{"formula": "Ta8Pd", "sg": "I4/mmm", "case": "(100) surface, 19.3 Å film", "xc": "LDA", "work function [eV]": 3.51}
{"formula": "BiSb3Te6", "case": "(010) slab, thickness t ≈ 8 Å (ordered-cell indices)", "xc": "PBEsol", "CBM depth below vacuum [eV]": 4.30}
{"formula": "Pb4S3Se", "sg": "P-1", "xc": "r2SCAN", "calculated max. energy gap near EF [eV]": 0.683, "calculated E_LUMO − E_HOMO [eV]": 0.683}
{"formula": "AgCu3(110) slab", "sg": "P4/mmm", "case": "9.5 Å slab", "xc": "EAM (force field)", "γ_surf [J m-2]": 1.16}
{"formula": "Ni2AuSn2Sb2(0001) slab", "sg": "R-3m", "case": "8.8 Å slab", "xc": "PBEsol", "D(E) averaged from about 0.2 eV below to about 0.2 eV above EF [states/eV per atom]": 0.644}
{"formula": "YbRh2Si2", "sg": "I4/mmm", "case": "V(Rh)[0] defect, 25-atom cell, chemical potentials of the pure elements", "xc": "OFR2", "remark": "doubtful: it includes the strain energy of another functional's geometry", "ΔEf [eV]": 3.14}
{"formula": "Ge2Sb4SeTe7", "sg": "Cm", "xc": "PBE0", "calculated max. energy gap near EF [eV]": 0.610, "calculated E_LUMO − E_HOMO [eV]": 0.610}
{"formula": "RbK7H2Cl2Br4", "sg": "Cm", "xc": "PET-OMat-S (machine-learned potential)", "G_VRH [GPa]": 7.47, "isotropic Young's modulus in the Voigt–Reuss–Hill (VRH) scheme [GPa]": 18.90, "maximum phonon frequency at Γ (simulation cell) [1/cm]": 499.6, "mixing energy relative to K4HClBr2 and Rb4HClBr2 in the P2/m structure [meV per atom]": 2.882, "Poisson's ratio (Hill)": 0.265, "longitudinal acoustic velocity (polycrystalline average) [km/s]": 3.191}
{"formula": "Y2Sc3InN6", "sg": "C2", "case": "V(Sc)[0] defect (site 2 of 3), periodic cell with 36 atoms", "xc": "mBEEF", "remark": "doubtful: the moment doesn't fit the electron count, so bands are partly filled on this k-mesh", "net magnetic moment of the simulation cell (spin only) [μB]": 2.777, "largest atomic spin magnetic moment [μB]": 0.369}
{"formula": "BaMgSi", "sg": "Pnma", "xc": "r2SCAN", "bulk modulus B [GPa]": 36}
{"formula": "Co4Ni5", "sg": "I4/mmm", "case": "(100) surface, 3.7 Å film", "xc": "PBEsol", "total magnetic moment per atom [Bohr magnetons per atom]": 1.22}
{"formula": "RhSb3S8", "sg": "R-3m", "xc": "mBEEF", "D(E) averaged from about 0.4 eV below to about 0.4 eV above EF [states/eV per atom]": 0.407}
{"formula": "Mn8Co", "sg": "I4/mmm", "case": "(101) surface, 12.5 Å film", "xc": "PBEsol", "remark": "doubtful", "mean nearest-neighbour (NN) spacing [Å]": 2.368, "height difference between the highest and lowest nuclei in the film [Å]": 11.46, "minimum distance between any two atoms [Å]": 2.326}
{"formula": "Mg3HgTeSe3", "sg": "R3m", "xc": "mBEEF", "mean atomic volume [Å³/atom]": 28.6}
{"formula": "Bi4SeS2Te3", "sg": "Pm", "xc": "SCAN+rVV10", "mean atomic volume [Å³/atom]": 30.6}
{"formula": "Mo5Sn", "sg": "Cmmm", "xc": "MACE-MPA-0 (machine-learned potential)", "ΔHf [eV per atom]": 0.16}